Simulation summary

| compound | theory | remark | bond-breaking enthalpy at 298 K [kJ mol⁻¹] |
|---|---|---|---|
| gas-phase reaction SiCl3(OiPr) → SiCl3 + OiPr | ωB97M(2)//PBE0-D3(BJ) | not checked against measurements | 505.1 |